DFT results

Within HSE06@PBE, Cs2PtC2 in P-3m1 is found to have a calculated smallest direct gap of 2.099 eV.